Calculated properties

intermetallic Pt$_{3}$Ag$_{5}$ [P4/mmm, tetragonal] by DFT-r2SCAN -> density ρ 14.21 g/cm^3, mean distance to the closest neighbouring atom 2.805 Å, lattice parameter along the a axis 2.811 Å, unit-cell edge length c 16.64 Å, closest interatomic contact involving platinum 2.796 Å
GeSn$_{3}$O$_{8}$ [P2/m, monoclinic] by GW (G0W0 from PBE) -> calculated E$_{g}$ (direct) 2.420 eV